{"compound": "CdO₄Sn₃", "system": "Al_Sn (site 1 of 2) in a sheet, x_Al = 16.7%", "method": "GGA-PBEsol", "height between the outermost atoms [Å]": 2.821, "mean distance from the doped site to its 4 nearest neighbours [Å]": 1.793, "change in area per atom [%]": -10.51}